First-principles data

- PdAu3Ga6 (space group P3m1, trigonal), at 4 GPa: r2SCAN meta-GGA atomic volume 17.7 Å³/atom